First-principles data

Ti2AsTe2 (R-3m) | isotropic Eliashberg theory in PBEsol | isotropic Migdal–Eliashberg critical temperature: 0.0 K